Computed values

We ran r2SCAN+D3(BJ) on Au2BrI in P-421m and found that its lowest Γ-point phonon frequency excluding acoustic modes (imaginary reported as negative) is 19.53 cm⁻¹.

We ran rVV10 on ZrSiP2 in Pm and found that its heat of formation is -0.71 eV atom⁻¹.

We ran DFT-r2SCAN on Ru5Pt3 in P-6m2 and found that its lattice parameter a is 2.722 Å, its unit cell dimension c is 17.73 Å, its ρ is 15.92 g/cc and its mean nearest-neighbor separation is 2.646 Å.

When corundum-type V2O3 in R-3c (+0.8% uniaxial strain along [0001]) is calculated with DFT-r2SCAN (remark: without LO-TO splitting), the ω_max(Γ) is 566 cm⁻¹.

When Sr3Ga2O6 in I4/mmm is calculated with DFT-PBEsol, the elastic stiffness constant C13 is 63.95 GPa, the elastic stiffness constant C33 is 214.9 GPa, the elastic stiffness constant C44 is 58.78 GPa and the isotropic Poisson ratio (VRH) is 0.297.

When BeZnTe2 in R3m is calculated with DFT-PBEsol (remark: doubtful: it relaxed to a cell whose proportions differ from the given one's by over 8%), the average high-frequency dielectric constant is 8.223, the long-wavelength index of refraction (isotropic average) is 2.868 and the optical birefringence (extraordinary minus ordinary) is 0.031.

When GaPbIO6 in P312 (+1% (0001) biaxial strain) is calculated with DFT-r2SCAN, the static dielectric constant κ is 17.2.

We ran DFT-r2SCAN on ScInBiO2 in I4mm and found that its density of states within about 0.4 eV of the Fermi energy is 0.194 states/eV per atom and its highest Gamma-point phonon wavenumber of the calculated cell is 681.6 cm⁻¹.